First-principles data

Q: What does PET-OMAD-S (machine-learned potential) give for Zr4Pd4In2BiSb [I-4] (biaxially strained by +1.5% in the (001) plane)?
A: The energy relative to the unstrained cell is 5.190 meV/atom and the mean in-plane stress, positive in tension is 2.578 GPa.

Task: estimate the r2SCAN result for Ti2Cu3 [I4/mmm] (biaxially strained by -0.5% in the (001) plane) (remark: doubtful).
Answer: energy relative to the unstrained cell 0.232 meV/atom and mean in-plane stress, positive in tension -0.710 GPa

Task: estimate the LDA result for Mo4SeTe7 [P3m1] (-3.6% biaxial strain in the (0001) plane, other dimensions held).
Answer: energy relative to the unstrained cell 38.98 meV/atom and mean in-plane stress, positive in tension -7.879 GPa

Task: estimate the PET-OMat-S (machine-learned potential) result for Fe3Pd2Ni [Imma] (+1.6% biaxial strain parallel to (001), zero out-of-plane strain).
Answer: energy relative to the unstrained cell 7.098 meV/atom and mean in-plane stress, positive in tension 5.272 GPa

Task: estimate the PET-MAD-S 1.6+D3(BJ) (machine-learned potential) result for Zr2TiSn2Se10 [P3m1] (-0.8% uniaxial strain along [1-100]).
Answer: energy relative to the unstrained cell 0.478 meV/atom and uniaxial stress, positive in tension -0.813 GPa

Task: estimate the r2SCAN result for TlC4O2F2 [P-1] (+1.5% strain along [010], no Poisson relaxation).
Answer: energy relative to the unstrained cell -0.053 meV/atom and uniaxial stress, positive in tension 0.477 GPa

Task: estimate the MACE-MPA-0+D3(BJ) (machine-learned potential) result for Zr4N2O5 [I4cm] (biaxially strained by -1% in the (110) plane).
Answer: energy relative to the unstrained cell 2.682 meV/atom and mean in-plane stress, positive in tension -3.560 GPa

Task: estimate the PBEsol result for Cd2SSe [R-3m] ([1-100], [11-20] shear strain component = +4.5%).
Answer: energy relative to the unstrained cell 4.049 meV/atom and shear stress 1.432 GPa

Task: estimate the PBEsol result for TaAs2 [C2/m] (+0.75% shear strain between [010] and [001]).
Answer: energy relative to the unstrained cell 0.332 meV/atom and shear stress 0.810 GPa

Q: What does PET-MAD-S 1.6 (machine-learned potential) give for Co3Ir2Si5 [C2/m] (+1.6% strain along [100], no Poisson relaxation)?
A: The energy relative to the unstrained cell is 2.330 meV/atom and the uniaxial stress, positive in tension is 3.800 GPa.

Task: estimate the GFN1-xTB (tight binding) result for Cu7Cd [Fm-3m] (+1.5% strain applied along the [001] axis).
Answer: energy relative to the unstrained cell -0.147 meV/atom and uniaxial stress, positive in tension -0.025 GPa

Task: estimate the SevenNet-0 (machine-learned potential) result for NbW7 [P4/mmm] (+3.6% strain applied along the [110] axis).
Answer: energy relative to the unstrained cell 7.957 meV/atom and uniaxial stress, positive in tension 4.271 GPa

Task: estimate the r2SCAN result for Y3Sc3Al2N8 [R3m] (+0.75% uniaxial strain along [1-100]).
Answer: energy relative to the unstrained cell 0.555 meV/atom and uniaxial stress, positive in tension 1.989 GPa

Q: What does PET-MAD-S 1.6 (machine-learned potential) give for BaSrZr2O6 [Imm2] (+2% strain applied along the [100] axis)?
A: The energy relative to the unstrained cell is 3.944 meV/atom and the uniaxial stress, positive in tension is 4.378 GPa.

Task: estimate the r²SCAN+rVV10 result for PbSnS2 [Amm2] (biaxially strained by -1% in the (001) plane).
Answer: energy relative to the unstrained cell 2.048 meV/atom and mean in-plane stress, positive in tension -1.348 GPa

Q: What does PBEsol give for CsPdO6Br [P312] (+0.75% biaxial strain in the (11-20) plane)?
A: The energy relative to the unstrained cell is 0.475 meV/atom and the mean in-plane stress, positive in tension is 0.718 GPa.

Q: What does GFN1-xTB (tight binding) give for zinc-blende BN (biaxially strained by -1% in the (111) plane)?
A: The energy relative to the unstrained cell is 3.947 meV/atom and the mean in-plane stress, positive in tension is -10.95 GPa.

Task: estimate the MACE-MPA-0 (machine-learned potential) result for stannite Cu2CdGeSe4 (+2.4% strain along [110], no Poisson relaxation).
Answer: energy relative to the unstrained cell 3.660 meV/atom and uniaxial stress, positive in tension 1.998 GPa

Task: estimate the r²SCAN-L result for delafossite ScCuO2 [R-3m] (+4.5% biaxial strain parallel to (0001), zero out-of-plane strain).
Answer: energy relative to the unstrained cell 39.71 meV/atom and mean in-plane stress, positive in tension 10.76 GPa

Task: estimate the r²SCAN+rVV10 result for Pb3Sb2O8 [C2/m] (+3% biaxial strain in the (001) plane, other dimensions held).
Answer: energy relative to the unstrained cell 10.74 meV/atom and mean in-plane stress, positive in tension 3.646 GPa

Task: estimate the PET-MAD-S 1.6 (machine-learned potential) result for L12 TiAl3 [Pm-3m] (-3% strain along [110], no Poisson relaxation).
Answer: energy relative to the unstrained cell 8.812 meV/atom and uniaxial stress, positive in tension -6.526 GPa

Q: What does Stillinger-Weber (force field) give for Cd3ZnS3Te [P3m1] (-1% uniaxial strain along [11-20])?
A: The energy relative to the unstrained cell is 0.773 meV/atom and the uniaxial stress, positive in tension is -0.989 GPa.

Q: What does LDA give for KO [Cmce] (-1.5% strain applied along the [100] axis)?
A: The energy relative to the unstrained cell is 0.752 meV/atom and the uniaxial stress, positive in tension is -0.911 GPa.

Q: What does EAM (force field) give for Zr8Co3Cu [C222] (biaxially strained by +1% in the (010) plane)?
A: The energy relative to the unstrained cell is 2.201 meV/atom and the mean in-plane stress, positive in tension is 1.893 GPa.

Q: What does PET-MAD-S 1.6 (machine-learned potential) give for YSn2 [Cmcm] (+2.4% biaxial strain parallel to (001), zero out-of-plane strain)?
A: The energy relative to the unstrained cell is 11.37 meV/atom and the mean in-plane stress, positive in tension is 2.749 GPa.

Q: What does r2SCAN give for In7P2As3Sb2 [R3m] (+1.5% strain applied along the [0001] axis)?
A: The energy relative to the unstrained cell is 1.883 meV/atom and the uniaxial stress, positive in tension is 1.375 GPa.

Q: What does BKS (force field) give for SiO2 [I4_1/amd] (+0.5% strain applied along the [100] axis)?
A: The energy relative to the unstrained cell is 0.201 meV/atom and the uniaxial stress, positive in tension is 0.621 GPa.

Task: estimate the GFN1-xTB (tight binding) result for Al5Ga3P4As4 [P1] (-3% uniaxial strain along [100]).
Answer: energy relative to the unstrained cell 4.562 meV/atom and uniaxial stress, positive in tension -2.506 GPa

Task: estimate the BLYP result for LaHfSbO6 [P312] (+1% biaxial strain in the (11-20) plane).
Answer: energy relative to the unstrained cell 1.633 meV/atom and mean in-plane stress, positive in tension 1.661 GPa

Task: estimate the PET-OMAD-S (machine-learned potential) result for Cd6LaSc [P4/mmm] (biaxially strained by -1.6% in the (001) plane).
Answer: energy relative to the unstrained cell 1.734 meV/atom and mean in-plane stress, positive in tension -0.778 GPa

Q: What does PBEsol give for BaBiSe2F [P4/nmm] (+1.5% strain applied along the [110] axis)?
A: The energy relative to the unstrained cell is 1.527 meV/atom and the uniaxial stress, positive in tension is 1.236 GPa.

Task: estimate the PBEsol result for InGaSb2 [P4/mmm] (+1% strain applied along the [110] axis) (remark: doubtful: the k-mesh, or the interpolation on it, may be too coarse).
Answer: energy relative to the unstrained cell 0.833 meV/atom and uniaxial stress, positive in tension 1.005 GPa